Within HSE06, Ag on Si's site in 3C-SiC (F-43m) (3C polytype, charge 0, spin 3/2, about Td symmetry, nucleus: C with 3 Si at 1.85 Å and 1 Ag at 2.14 Å, 2.14 Å from the atom with the most spin, mean of 4 alike) is found to have an isotropic ¹³C hyperfine coupling a of 15.0 MHz, an axial ¹³C hyperfine coupling b (A∥ = a + 2b) of 12.9 MHz, a net spin on the atom (in its Voronoi cell) of 0.443 electrons, a net s spin on the atom (in its PAW sphere) of 0.014 electrons and a net p spin on the atom (in its PAW sphere) of 0.238 electrons.